First-principles data

DFT-r2SCAN gives an O atom (bonded to 1 In, 1 Ga and 1 Zn; 2.87 Å from the defect) at interstitial H (charge -1; as H on metal; nearest metals Ga at 1.6 Å, Ga at 2.1 Å, Zn at 3.3 Å, In at 3.3 Å and Ga at 3.3 Å) in a-InGaZnO4 (remark: not checked against measurements; a learned potential made the glass; usually not the lowest form at this charge; without the cell's charged background, about 0.2 eV higher per unit of positive charge; with the core hole its sign may differ) an initial-state O 1s core-level binding energy shift relative to the O average in the defect-free film of -0.47 eV and an O 1s BE shift (initial state only, same atom, defective minus pristine) of -0.23 eV.
r2SCAN+rVV10 gives (benzene)(1,3-cyclohexadiene)ruthenium adsorbed on a full inhibitor layer of bis(dimethylamino)dimethylsilane (bound by SiMe2(NMe2)2 + H* → SiC4H12N* + C2H7N; 2.1 per nm²) on a-SiO2 with a surface OH coverage of 4.1 per nm² (supercell area of 1.45 nm²) (remark: one patch of a glass that a learned potential made; the slab has a lower form) a shortest distance from the molecule's H to the surface's Si of 2.93 Å, a h(Ru) of the precursor above the uppermost heavy atom of the unperturbed layer of 1.2 Å and a net Bader charge on the adsorbed molecule of 0.00 e.
rev-vdW-DF2 predicts that the reaction MoO2Cl2* → MoO2Cl* + Cl* on Mo(111) (remark: this method missed its lab check; the barrier may be too low, as DFT didn't follow the whole path; it probably has a faster way to split) has an activation energy from the adsorbed reactant of 0.10 eV and a transition-state energy referenced to the vapour-phase reactant of -6.07 eV.
transition-state theory on HSE06-D3(BJ)//r2SCAN+rVV10 gives the reaction OH* + FC6H4NH2 → C6H5FN* + H2O on amorphous HfO2 with 6.7 OH per nm² (1.19 nm² cell, gas at 10 Pa) (remark: r2SCAN+rVV10 missed its lab check on sticking probabilities; a lower path may exist; one patch of a glass that a learned potential made) an Arrhenius parameter E_a for the rate constant from the adsorbed state at 250 °C of 0.96 eV, a log10 k_fwd (k_fwd in s⁻¹, adsorbed reactant) at 250 °C of 3.8, a log10 of the backward rate constant (s⁻¹) at 250 °C of 13.0 and a log10 γ (γ = reaction probability per collision) at 250 °C of -4.7.
rev-vdW-DF2 predicts that the reaction Ru(C2H5)* + O* → Ru(CH3CH)* + OH* on Ru(10-11) (remark: the barrier may be too low, as DFT didn't follow the whole path) has a C-H bond length in the transition state (breaking bond) of 1.57 Å, a H–O distance in the transition state, forming bond of 1.17 Å, a TS imaginary mode frequency with a frozen slab (absolute value) of 1061 cm-1, a net adsorbate charge at the transition state from Bader analysis of -0.61 e and a change in forward activation energy on including zero-point energy of -0.17 eV.